First-principles data

Crystal & Space group & Method & Remark & Energy of mixing from Cs2NiCl5 and Rb2NiCl5 in the I4mm structure [meV/atom] \\
\hline
CsRbNiCl$_{5}$ & Imm2 & WC & doubtful: it includes the strain energy of another functional's geometry & 2.734 \\